DFT results

- decomposition of surface-bound CH3OH to surface-bound CH3O and H on Ir(211) with 9.1 coadsorbed CO per nm², 1.09 nm² surface supercell: RPBE//rev-vdW-DF2 reverse activation energy relative to the separately adsorbed products 0.29 eV, transition-state energy relative to that on the clean surface, both referenced to the gas phase 1.14 eV
- reaction SiH3Cl* → SiH3* + Cl* on Si-terminated PtSi(011) (axes b < a < c) precovered with 5.1 F per nm², 1.58 nm² surface supercell: optB88-vdW//rev-vdW-DF2 (remark: the same calculation in rev-vdW-DF2 missed its lab check on clean surfaces' barriers; the surface itself rearranges; the layer rearranges into a higher form than its reference, and a lower one may exist) reverse activation energy relative to the separately adsorbed products 1.32 eV
- HI* dissociation to H* + I* on Si-terminated tetragonal MoSi2(112) at a preadsorbed I density of 6.5 nm⁻², 1.24 nm² surface supercell: r2SCAN+rVV10//rev-vdW-DF2 (remark: the same calculation in rev-vdW-DF2 missed its lab check on clean surfaces' barriers; the surface itself rearranges; the layer rearranges into a lower form than its reference; the layer rearranges into a higher form than its reference, and a lower one may exist; the layer has a lower arrangement that the search missed) reverse activation energy relative to the separately adsorbed products 1.07 eV
- the reaction Si3H8* → SiH3SiH2SiH2* + H* on Si-terminated C54-TiSi2(111) precovered with 1.7 C6H6 per nm², 1.82 nm² cell: optB88-vdW//rev-vdW-DF2 (remark: the same calculation in rev-vdW-DF2 missed its lab check on clean surfaces' barriers; an adsorbed state may be short-lived; the saddle is mainly another motion than the bond's breaking) reverse activation energy relative to the separately adsorbed products 0.40 eV
- the reaction N2O* → N2* + O* on Mo(110) precovered with 2.3 (EtCp) per nm², 1.75 nm² cell: r2SCAN+rVV10//rev-vdW-DF2 (remark: the same calculation in rev-vdW-DF2 missed its lab check on clean surfaces' barriers) reverse activation energy relative to the separately adsorbed products 3.13 eV, energy of the activated complex relative to the reactant in the gas phase -3.36 eV
- AlH(CH3)2* → AlH(CH3)* + CH3* on Al/Sc-terminated Al3Sc(111) with 10.3 Sc/nm² preadsorbed, 1.16 nm² surface supercell: rev-vdW-DF2 (remark: this method missed its lab check on clean surfaces' barriers; an adsorbed state may be short-lived; the program warned about an electronic state; further bonds break past the saddle) reverse activation energy relative to the separately adsorbed products 0.41 eV
- dissociation of adsorbed SiH2Cl2 into SiH2Cl* and Cl* on the Ru/Si-terminated (110) surface of CsCl-type RuSi at an extra Si precoverage of 14.4 nm⁻², 0.97 nm² surface supercell: r2SCAN+rVV10//rev-vdW-DF2 (remark: the same calculation in rev-vdW-DF2 missed its lab check on clean surfaces' barriers; the surface itself rearranges) reverse activation energy relative to the separately adsorbed products 1.38 eV
- reaction SiH3CH3* → CH3* + SiH3* on Co/Si-terminated CoSi(100) precovered with 3.2 Me-amd per nm², 1.56 nm² cell, Me-amd: N,N'-dimethylacetamidinate: optB88-vdW//rev-vdW-DF2 (remark: the same calculation in rev-vdW-DF2 missed its lab check on clean surfaces' barriers; the layer has a lower arrangement that the search missed) reverse activation energy relative to the separately adsorbed products 1.53 eV, energy of the activated complex relative to the reactant in the gas phase 0.87 eV
- SiH3SiHSiH3–H bond-breaking step Si3H8* → SiH3SiHSiH3* + H* on Si-terminated NbSi2(10-12) with 7.8 CH3 nm⁻² preadsorbed, 1.53 nm² surface supercell: rev-vdW-DF2 (remark: this method missed its lab check on clean surfaces' barriers; the surface itself rearranges; the layer rearranges into a higher form than its reference, and a lower one may exist; an adsorbed state may be short-lived; the barrier may be too high, as the path starts above the reactants' lowest state; may include a further rebuilding of the surface) reverse activation energy relative to the separately adsorbed products 0.94 eV
- reaction Si2H6* → 2 SiH3* on Si-terminated IrSi(011) (axes b < a < c) precovered with 2.5 CH2CHCH2 per nm², 1.57 nm² surface supercell: r2SCAN+rVV10//rev-vdW-DF2 (remark: the same calculation in rev-vdW-DF2 missed its lab check on clean surfaces' barriers; the path may rise further; only an estimate, as no saddle converged) reverse activation energy relative to the separately adsorbed products 3.57 eV
- the reaction Ru(Cp)* → Ru(cyclo[CCHCHCHCH])* + H* on Ru(0001) precovered with 3.9 O per nm², 1.02 nm² cell: optB88-vdW//rev-vdW-DF2 (remark: the same calculation in rev-vdW-DF2 missed its lab check on clean surfaces' barriers; an adsorbate's ring lies on the surface, and has nearly left its metal) reverse activation energy relative to the separately adsorbed products 0.35 eV
- the reaction HI* → H* + I* on Rh(111) precovered with 1.9 (Cp) per nm², 1.57 nm² cell: RPBE//rev-vdW-DF2 (remark: the saddle is mainly another motion than the bond's breaking) reverse activation energy relative to the separately adsorbed products 2.05 eV